According to r²SCAN with spin–orbit coupling, free carriers (electrons) in monoclinic CaGe4O9 (C2, #5) has a thermoelectric power (TEP) at 900 K with doping of 1e+18 per cubic centimetre of -508 μV/K, a thermoelectric power (TEP) at 900 K with doping of 1e+19 per cubic centimetre of -312 μV/K and a thermoelectric power (TEP) at 900 K with doping of 1e+20 per cubic centimetre of -136 μV/K.
According to HSE06, hole transport in tetragonal Tb2Ba3O5Cl2 (I4/mmm, #139) has a thermoelectric power (TEP) at 900 K with doping of 1e+18 per cubic centimetre of 796 μV/K, a thermoelectric power (TEP) at 900 K with doping of 1e+19 per cubic centimetre of 598 μV/K, a thermoelectric power (TEP) at 900 K with doping of 1e+20 per cubic centimetre of 400 μV/K and a thermoelectric power (TEP) at 900 K with doping of 1e+21 per cubic centimetre of 207 μV/K.
At the r²SCAN with spin–orbit coupling level, free carriers (electrons) in trigonal WY2Ba3O9 (P-3m1, #164) shows a thermoelectric power (TEP) at 900 K with doping of 1e+18 per cubic centimetre of -776 μV/K, a thermoelectric power (TEP) at 900 K with doping of 1e+19 per cubic centimetre of -577 μV/K, a thermoelectric power (TEP) at 900 K with doping of 1e+20 per cubic centimetre of -379 μV/K and a thermoelectric power (TEP) at 900 K with doping of 1e+21 per cubic centimetre of -183 μV/K.
According to HSE06 with spin–orbit coupling, electrons in K3B6O10Cl (R3m) has a thermoelectric power (TEP) at 900 K with doping of 1e+18 per cubic centimetre of -557 μV/K, a thermoelectric power (TEP) at 900 K with doping of 1e+19 per cubic centimetre of -360 μV/K and a thermoelectric power (TEP) at 900 K with doping of 1e+20 per cubic centimetre of -175 μV/K.
According to HSE06 with spin–orbit coupling, free carriers (electrons) in monoclinic TiSe2O6 (P2_1/c, #14) has a thermoelectric power (TEP) at 900 K with doping of 1e+18 per cubic centimetre of -788 μV/K, a thermoelectric power (TEP) at 900 K with doping of 1e+19 per cubic centimetre of -590 μV/K, a thermoelectric power (TEP) at 900 K with doping of 1e+20 per cubic centimetre of -392 μV/K and a thermoelectric power (TEP) at 900 K with doping of 1e+21 per cubic centimetre of -196 μV/K.
According to r²SCAN with spin–orbit coupling, free carriers (electrons) in rhombohedral AlFe4VSi2 (R-3m, #166) (remark: The undoped crystal's own electrons and holes change the coefficient by 10 μV/K or more up to 10¹⁹ per cm³ at 600 K and up to 10²⁰ at 900 K, and the second set's often at heavier doping and lower temperature too. Those values, of which some even have their sign reversed, hang on the gap, and on giving electrons and holes the same relaxation time) has a thermoelectric power (TEP) at 900 K with doping of 1e+18 per cubic centimetre of 303 μV/K, a thermoelectric power (TEP) at 900 K with doping of 1e+19 per cubic centimetre of 247 μV/K, a thermoelectric power (TEP) at 900 K with doping of 1e+20 per cubic centimetre of -326 μV/K and a thermoelectric power (TEP) at 900 K with doping of 1e+21 per cubic centimetre of -332 μV/K.
At the r²SCAN with spin–orbit coupling level, free carriers (electrons) in cubic Ir2ZnSe4 (Fd-3m, #227) (remark: The undoped crystal's own electrons and holes change the coefficient by 10 μV/K or more up to 10¹⁹ per cm³ at 900 K, and the second set's often at heavier doping and lower temperature too. Those values hang on the gap, and on giving electrons and holes the same relaxation time. r2SCAN usually makes a gap too narrow. HSE06 gives these bands a gap of 1.59 eV) shows a thermoelectric power (TEP) at 900 K with doping of 1e+18 per cubic centimetre of -436 μV/K, a thermoelectric power (TEP) at 900 K with doping of 1e+19 per cubic centimetre of -472 μV/K, a thermoelectric power (TEP) at 900 K with doping of 1e+20 per cubic centimetre of -294 μV/K and a thermoelectric power (TEP) at 900 K with doping of 1e+21 per cubic centimetre of -142 μV/K.
According to HSE06 with spin–orbit coupling, free carriers (electrons) in monoclinic C4H8BNaO4 (C2/c, #15) has a thermoelectric power (TEP) at 900 K with doping of 1e+18 per cubic centimetre of -700 μV/K, a thermoelectric power (TEP) at 900 K with doping of 1e+19 per cubic centimetre of -501 μV/K, a thermoelectric power (TEP) at 900 K with doping of 1e+20 per cubic centimetre of -304 μV/K and a thermoelectric power (TEP) at 900 K with doping of 1e+21 per cubic centimetre of -120 μV/K.